Simulation summary

[r2SCAN] ScHfIn₂ [P4/mmm]: DOS at the Fermi level (SOC included) = 0.53 per eV per atom
[r2SCAN] Ag₃Au₈In₂ [Cmmm]: DOS at the Fermi level (SOC included) = 0.28 per eV per atom
[r²SCAN+rVV10] LiTl4Np3Te8 [R-3m]: DOS at the Fermi level (SOC included) = 0.42 per eV per atom
[r²SCAN+rVV10] EuBi₃O₄Br₄ [P4mm]: DOS at the Fermi level (SOC included) = 0.24 per eV per atom
[r²SCAN+rVV10] Sr₆PtSb₂ [P6̄2m]: DOS at the Fermi level (SOC included) = 0.34 per eV per atom
[r2SCAN] Zr₂CoSb [P2₁/m]: DOS at the Fermi level (SOC included) = 0.59 per eV per atom
[r2SCAN] TaNi9Ga2 [P4/mmm]: DOS at the Fermi level (SOC included) = 0.49 per eV per atom
[r2SCAN] W2Mo5Cr [P2/m]: DOS at the Fermi level (SOC included) = 0.43 per eV per atom
[r2SCAN] BaSn₄Bi [Immm]: DOS at the Fermi level (SOC included) = 0.52 per eV per atom
[r2SCAN] Sc₃NiIr₂Al₃ [P6̄2m]: DOS at the Fermi level (SOC included) = 0.59 per eV per atom, atomization energy per atom with SOC = 5.34 eV/atom
[r2SCAN] Ag₃AuZn₆ [P2₁/m]: DOS at the Fermi level (SOC included) = 0.24 per eV per atom
[r2SCAN] MgCoSb [R3̄m]: DOS at the Fermi level (SOC included) = 0.48 per eV per atom
[r2SCAN] Ag₆In₂Sn [P1̄]: DOS at the Fermi level (SOC included) = 0.25 per eV per atom
[r2SCAN] Ti₄Ga₅Sn [P4/m]: DOS at the Fermi level (SOC included) = 0.38 per eV per atom
[r2SCAN] Y₆IrSe₃S₂ [C2/m]: DOS at the Fermi level (SOC included) = 0.41 per eV per atom
[r2SCAN] Pt2AuGe4 [C2/m]: DOS at the Fermi level (SOC included) = 0.28 per eV per atom